DFT results

Q: What does LDA give for Sc3RuCoAl2Ga2 [#6] (remark: doubtful: it includes the strain energy of another functional's geometry)?
A: The mixing energy relative to Sc3RuCoGa4 and Sc3RuCoAl4 in the P-6 structure is -24.44 meV/atom.